Calculations on YAuSi (P6$_3$/mmc) (r2SCAN structure) with PBEsol + Boltzmann transport with a constant relaxation time (remark: the same calculation in r2SCAN missed its lab check on Hall coefficients for a constant mean free path; the mean Hall coefficient's sign depends on the scattering that is assumed) yield an ordinary weak-field Hall coefficient at 295 K (negative if electron-like) (field along a) of 1.43 ×10⁻¹⁰ m³/C, an ordinary weak-field Hall coefficient at 295 K (negative if electron-like) (field along c) of 17.0 ×10⁻¹⁰ m³/C and an ordinary weak-field Hall coefficient at 295 K (negative if electron-like) (averaged over directions) of 6.63 ×10⁻¹⁰ m³/C.